Calculated properties

crystal & symmetry & functional & mixing energy relative to Nb6HgSn and Ta6HgSn in the Pm-3 structure [meV atom⁻¹] \\
\hline
Ta5NbHgSn & Pmm2, orthorhombic & DFT (PBE) & -1.102 \\